DFT results

Within r2SCAN meta-GGA, infinite-layer LaNiO2 is found to have a cell volume per atom of 13.1 Å³ per atom. orthorhombic ordered Cs0.75K0.25EuMo2O8 (F222, orthorhombic) was studied in r2SCAN meta-GGA, where its cell volume per atom equals 16.2 Å³ per atom. Within r2SCAN meta-GGA, ErCoC2 (Amm2) is found to have a cell volume per atom of 11.6 Å³ per atom. α-NaFeO2-type SrHfN2 was studied in r2SCAN meta-GGA, where its cell volume per atom equals 14.3 Å³ per atom.